Calculations on Sr2PtZn (space group R3m) with PET-OMat-S (machine-learned potential) (remark: without LO-TO splitting) yield a highest phonon wavenumber at q = 0 (without LO–TO splitting) of 184 cm^-1.
Calculations on CaRhGeSi2 (space group I4mm) (on the lattice of SrRhGeSi2) with r2SCAN yield an average nearest-neighbor distance of 2.550 Å and a ⟨d⟩ from the Ca site to its 17 NNs of 3.324 Å.